Simulation summary

LiTiPtGa in F-43m / PBEsol+DMFT / largest persistent d-electron local moment in the paramagnet: 0.000 Bohr magnetons / maximum instantaneous local moment of a d shell: 1.618 Bohr magnetons
NiAs-type TiAs in P6$_{3}$/mmc / PBEsol+DMFT / largest persistent d-electron local moment in the paramagnet: 0.200 Bohr magnetons / maximum instantaneous local moment of a d shell: 1.606 Bohr magnetons / quasiparticle mass renormalization: 1.230
TaWMoP$_{3}$ in Cm / PBEsol+DMFT / largest persistent d-electron local moment in the paramagnet: 0.088 Bohr magnetons / maximum instantaneous local moment of a d shell: 1.731 Bohr magnetons / quasiparticle mass renormalization: 1.043
TiSTe in P-6m2 / PBEsol+DMFT / largest persistent d-electron local moment in the paramagnet: 0.182 Bohr magnetons / maximum instantaneous local moment of a d shell: 1.593 Bohr magnetons / quasiparticle mass renormalization: 1.120
VNbAs$_{2}$P$_{2}$ in Cm / PBEsol+DMFT / largest persistent d-electron local moment in the paramagnet: 0.081 Bohr magnetons / maximum instantaneous local moment of a d shell: 1.818 Bohr magnetons / quasiparticle mass renormalization: 1.122
Ni2GeS4 in I-42m / PBEsol+DMFT / largest persistent d-electron local moment in the paramagnet: 0.247 Bohr magnetons / maximum instantaneous local moment of a d shell: 1.092 Bohr magnetons / quasiparticle mass renormalization: 1.440
V$_{2}$In in I4/mmm, +3% uniaxial strain along [001] / PBEsol+DMFT / largest persistent d-electron local moment in the paramagnet: 0.305 Bohr magnetons / maximum instantaneous local moment of a d shell: 1.939 Bohr magnetons / quasiparticle mass renormalization: 1.384
TaV2MoO6 in R3, at 2.5 GPa / PBEsol+DMFT / largest persistent d-electron local moment in the paramagnet: 2.723 Bohr magnetons / maximum instantaneous local moment of a d shell: 2.867 Bohr magnetons
TiTaPtAl5 in P4/mmm / PBEsol+DMFT / largest persistent d-electron local moment in the paramagnet: 0.392 Bohr magnetons / maximum instantaneous local moment of a d shell: 1.645 Bohr magnetons / quasiparticle mass renormalization: 1.153
HfRu$_{2}$P$_{2}$ in I4/mmm / PBEsol+DMFT / largest persistent d-electron local moment in the paramagnet: 0.007 Bohr magnetons / maximum instantaneous local moment of a d shell: 1.426 Bohr magnetons / quasiparticle mass renormalization: 1.059
TiPH in F-43m / PBEsol+DMFT / largest persistent d-electron local moment in the paramagnet: 0.151 Bohr magnetons / maximum instantaneous local moment of a d shell: 1.546 Bohr magnetons / quasiparticle mass renormalization: 1.172
AlB2-type CrB$_{2}$ in P6/mmm, +2.25% biaxial strain in the (11-20) plane, other dimensions held / PBEsol+DMFT / largest persistent d-electron local moment in the paramagnet: 1.228 Bohr magnetons / maximum instantaneous local moment of a d shell: 2.238 Bohr magnetons / quasiparticle mass renormalization: 3.029
ReNi8 in I4/mmm / PBEsol+DMFT / largest persistent d-electron local moment in the paramagnet: 0.146 Bohr magnetons / maximum instantaneous local moment of a d shell: 1.043 Bohr magnetons / quasiparticle mass renormalization: 1.621
NiAg$_{3}$ in Pm-3m / PBEsol+DMFT / largest persistent d-electron local moment in the paramagnet: 0.546 Bohr magnetons / maximum instantaneous local moment of a d shell: 0.998 Bohr magnetons / quasiparticle mass renormalization: 2.338
CrCo5 in P4/mmm / PBEsol+DMFT / largest persistent d-electron local moment in the paramagnet: 0.740 Bohr magnetons / maximum instantaneous local moment of a d shell: 2.094 Bohr magnetons / quasiparticle mass renormalization: 2.048
TiCuAl$_{3}$ in I4mm / PBEsol+DMFT / largest persistent d-electron local moment in the paramagnet: 0.116 Bohr magnetons / maximum instantaneous local moment of a d shell: 1.640 Bohr magnetons / quasiparticle mass renormalization: 1.088
V$_{4}$WAl in P4/mmm / PBEsol+DMFT / largest persistent d-electron local moment in the paramagnet: 0.292 Bohr magnetons / maximum instantaneous local moment of a d shell: 1.950 Bohr magnetons / quasiparticle mass renormalization: 1.250
ZrTiS4 in P2/m / PBEsol+DMFT / largest persistent d-electron local moment in the paramagnet: 0.019 Bohr magnetons / maximum instantaneous local moment of a d shell: 1.427 Bohr magnetons
NbBSe in R-3m / PBEsol+DMFT / largest persistent d-electron local moment in the paramagnet: 0.038 Bohr magnetons / maximum instantaneous local moment of a d shell: 1.681 Bohr magnetons / quasiparticle mass renormalization: 1.057
Ag$_{2}$MnSnSe$_{4}$ in I-42m / PBEsol+DMFT / largest persistent d-electron local moment in the paramagnet: 4.537 Bohr magnetons / maximum instantaneous local moment of a d shell: 4.578 Bohr magnetons
MnSiO3 in R-3, on the lattice of MnGeO3 / PBEsol+DMFT / largest persistent d-electron local moment in the paramagnet: 4.872 Bohr magnetons / maximum instantaneous local moment of a d shell: 4.884 Bohr magnetons
NiO in R-3m, -1.5% uniaxial strain along [11-20] / PBEsol+DMFT / largest persistent d-electron local moment in the paramagnet: 1.877 Bohr magnetons / maximum instantaneous local moment of a d shell: 1.907 Bohr magnetons
BaCaFe in P21/m / PBEsol+DMFT / largest persistent d-electron local moment in the paramagnet: 2.214 Bohr magnetons / maximum instantaneous local moment of a d shell: 2.486 Bohr magnetons
LaNiPdAs2 in I-4m2, +0.5% biaxial strain in the (110) plane / PBEsol+DMFT / largest persistent d-electron local moment in the paramagnet: 0.062 Bohr magnetons / maximum instantaneous local moment of a d shell: 0.972 Bohr magnetons / quasiparticle mass renormalization: 1.184